First-principles data

* N at the Σ9 (221)[1-10] symmetric tilt grain boundary in fcc Rh, one solute atom per 0.87 nm²: r2SCAN (remark: not checked against measurements; the host has moments that may be an artifact) E(solute at its most stable site on either fracture surface) − E(solute on an interstitial site in bulk Rh) -2.13 eV
* O at the Rh/β-Si3N4 coincidence phase boundary, (111) plane of Rh against (0001) plane of β-Si3N4, one solute per 1.56 nm² of interface, lattice-matched at 25:3 surface cells with a 30° twist, mismatch strain of 2% and 2% taken up by Si3N4: r2SCAN (remark: not checked against measurements; an idealized interface, with no sites tried inside the Si3N4; the host has moments that may be an artifact; includes a transfer of charge that parted faces wouldn't have) E_seg,FS (interstitial site in bulk Rh, solute on the Si3N4 fracture surface, negative if favourable) -2.01 eV